Computed values

1. cobalt (Co) (P6/mmm, hexagonal), (0001) surface, slab thickness = 6.4 Å: r2SCAN meta-GGA specific surface energy 2.8 J/m2 [experiment: Co (Fm-3m): mean surface energy = 2.282 J/m² (high temperature, near melting point)]
2. ZnGa2SSe3 (P1): r2SCAN meta-GGA a-axis length 5.498 Å, unit cell dimension b 5.516 Å, lattice constant c 6.636 Å
3. Sr2InAs2 (Cmc21, orthorhombic): r2SCAN meta-GGA (remark: doubtful: it includes the strain energy of another functional's geometry) E_f -1.0 eV per atom
4. Sc2GaAlAs4 (Amm2): DFT (PBEsol) bulk modulus B0 63 GPa
5. Co3Cu2Al8 (Cmmm, orthorhombic), (110) surface, slab thickness = 6.5 Å: HSE06 hybrid DFT work function φ 4.2 eV
6. MgHf2In3 (Cmmm, orthorhombic), (100) surface, slab thickness = 4.2 Å: r2SCAN meta-GGA N(E) within ~0.2 eV of EF 0.904 states/eV per atom
7. CrAl2, (001) surface slab, ~12 Å thick, outermost Al replaced by Ga: HSE06 hybrid DFT N(E) within ~0.2 eV of EF 0.345 states/eV per atom, spin polarization near the Fermi level -25.11 %, highest spin magnetic moment among all atomic sites 3.724 μ_B
8. Sc2CuGa2 (P4/mbm): r2SCAN meta-GGA average volume per atom 18 Å³ per atom
9. InGaAsSb (P-4m2), P substituting for As (next to 4 Ga), 1 in 8: SOGGA (remark: doubtful: it includes the strain energy of another functional's geometry) substitution energy 0.1 eV
10. Hf3Zr3In (P63/m, hexagonal), titanium dopant on a zirconium site, 1 in every 12 substituted: optB88-vdW (remark: doubtful: it includes the strain energy of another functional's geometry) substitution energy 0.3 eV
11. LiBr, (11-20) film, about 8 Å thick, with F for the outermost Br: DFT (PBEsol) ionization potential (IP) 6.4 eV
12. Li2HOCl (P4mm, tetragonal), neutral missing chlorine atom, 40-atom host supercell: r²SCAN+D4 total spin moment ms of the cell 1 μ_B, highest spin magnetic moment among all atomic sites 0.024 μ_B
13. full-Heusler FeCo2Ge: SOGGA (remark: doubtful) spin polarization near the Fermi level -66.83 %
14. MnFe3PtPd (Pmm2, orthorhombic), (110) surface, slab thickness = 6.4 Å: PET-OMat-S (machine-learned potential) specific surface energy 1.9 J/m2
15. W2Mo4C5Si (P3m1, trigonal), gallium dopant on a silicon site, 1 in every 4 substituted: HSEsol N(E) within ~0.4 eV of EF 0.261 states/eV per atom
16. TaW6Mo (P4/mmm), Hf substituting for Ta, 1 in 4: HISS N(E) within ~0.4 eV of EF 0.270 states/eV per atom